crystal & space group & method & volume [Å³ per atom] \\
\hline
orthorhombic ZrNiIr & #74 & DFT-r2SCAN & 15.2 \\